First-principles data

monoclinic Cd(OH)₂ in Cm, No. 8; r2SCAN+rVV10; magnetic moment per atom 0.00 μB per atom
trigonal Rb₂NaY(BO₃)₂ in P3̄m1, No. 164; HSE06; magnetic moment per atom 0.00 μB per atom
ScHSe in P-6m2; r2SCAN+rVV10; magnetic moment per atom 0.00 μB per atom
inverse spinel NiAl₂O₄ in Imma, No. 74; r2SCAN+U; magnetic moment per atom 0.00 μB per atom
KPd2Se3 in R-3m; optB86b-vdW; magnetic moment per atom 0.00 μB per atom
tetragonal intermetallic KAu₄ in I4/mmm, No. 139; r2SCAN; magnetic moment per atom 0.00 μB per atom
rhombohedral Sc₄N₃S in R3̄m, No. 166; r2SCAN; magnetic moment per atom 0.00 μB per atom
orthorhombic SbSeBr in Pnma, No. 62; rev-vdW-DF2; magnetic moment per atom 0.00 μB per atom
Hf(CN2)2 in Pbcn; r2SCAN; magnetic moment per atom 0.00 μB per atom
orthorhombic Cs₂SiSb₂ in Ibam, No. 72; r2SCAN+rVV10; magnetic moment per atom 0.00 μB per atom
Na2PbS2 in P-3m1; r2SCAN; magnetic moment per atom 0.00 μB per atom
cubic BaIn₂O₄ (barium indium oxide) in Fd3̄m, No. 227; PBEsol; magnetic moment per atom 0.00 μB per atom